Computed values

| Compound | Case | Method | Remark | Result |
|---|---|---|---|---|
| Pnma NiSi(010) ∥ bilayer graphene coincidence interface with As on an Si site | one solute atom per 1.13 nm², matched at 4:21 surface cells, rotated by 12.6°, graphene strained by 2.4% and 1% | RPBE+D4 | not checked against measurements; an idealized interface, with no sites tried inside the graphene | solute segregation energy to the energetically preferred site from a substitutional site in bulk NiSi (negative if bound) -1.36 eV |
| substitutional Mo on Ni sites at the (101) twin boundary of MnP-type NiSi | solute on the Ni site 1.7 Å away from the interface plane, boundary area of 1.01 nm² per solute atom | r2SCAN meta-GGA | not checked against measurements | segregation energy relative to a substitutional site in bulk NiSi (negative = favorable segregation) 0.21 eV |